Computed values

HSE06 predicts that ordered Cd0.625Hg0.375S (P3m1, No. 156) (P3m1 atomic arrangement with 38% mixed pairs) has a theoretical band gap of 1.1 eV.

BEEF-vdW gives Cs2BaZn2Te4 (C2/m) a Debye temperature from elastic constants of 133.9 K.

PBEsol predicts that Mg2Cd5S5Se2 (Cm, No. 8) has a theoretical band gap of 1.2 eV.

LDA predicts that AgGe2Te3 (C2/c, No. 15) (+2% isotropic strain within the (010) plane) has a D(E) averaged from about 0.4 eV below to about 0.4 eV above E_F of 0.466 states/eV per atom.

PBEsol predicts that Ni3C (Pnma, No. 62) has a V/N of 9 Å³/atom.

LDA predicts that Al2Ru (P4/mmm) has a D(E) averaged from about 0.4 eV below to about 0.4 eV above E_F of 0.398 states/eV per atom.

r2SCAN predicts that InGa2BP4 (P-42m) has a density of 4.241 g/cm3, a mean nearest-neighbor separation of 2.193 angstrom, a cell length a of 5.379 angstrom, a c of 5.264 angstrom and a B-site bond length averaged over the 4 nearest neighbours of 2.065 angstrom.

HSE06 gives Ir6Pt (C2/m, No. 12) a formation energy per atom of 0.0 eV atom⁻¹.

r2SCAN gives Sr2CuGe (R3m) a spin polarization near E_F of -3.28 %, a maximum atom-resolved spin moment of 0.034 μ_B, a VRH Poisson's ratio of 0.308, a longitudinal wave velocity of the polycrystalline aggregate of 2.968 km/s, a polycrystalline transverse sound velocity of 1.562 km/s and a Debye temperature from elastic constants of 162.1 K.

optB88-vdW gives LaTaO4 (Cmc2_1, No. 36) (ε_[100] = +1.5%, uniaxial) a theoretical direct band gap of 3.309 eV.

SevenNet-l3i5 (machine-learned potential) gives FeCo4Sn5 (P4/mmm, No. 123) an elastic tensor component C44 of 37.63 GPa, a VRH Poisson's ratio of 0.370, a longitudinal wave velocity of the polycrystalline aggregate of 3.917 km/s, a polycrystalline transverse sound velocity of 1.778 km/s and a Debye temperature from elastic constants of 238.2 K.

AM05 gives La2PdNiBi2 (P-6m2, No. 187) a theoretical band gap of 0.0 eV.

LDA gives Co2N (Pnnm) a D(E) averaged from about 0.2 eV below to about 0.2 eV above E_F of 0.879 states/eV per atom.

SevenNet-0 (machine-learned potential) predicts that ordered Mg1.5Hg0.5Ag (P4/mmm, No. 123) has a V/N of 19 Å³/atom.

HISS predicts that Cu2CoAl4 (P4/mmm, No. 123) has a compression modulus of 134 GPa.

r2SCAN+rVV10 predicts that Pb2HgO2Cl2 (C2/m, No. 12) has a cell length a of 11.79 angstrom, a unit-cell edge length b of 3.911 angstrom, a density of 7.882 g/cm3, a mean nearest-neighbor separation of 2.421 angstrom and a conventional unit cell angle β of 123.1 °.